Computed values

compound	space group	method	electronic density of states near the Fermi level (within about 0.4 eV) [states/eV per atom]
cubic Ti2WNi	Fm-3m, #225	DFT (PBEsol)	0.679
tetragonal MgHfAl2	P4/mmm, #123	mBEEF	0.322